Calculated properties

ordered Ga0.5Al0.5N (Pmc21, no. 26), Si on the Ga site / hybrid DFT (HSE06) / (0/+1) defect level above the top of the valence band: 4.33 eV / (0/+1) defect level below the bottom of the conduction band: 0.04 eV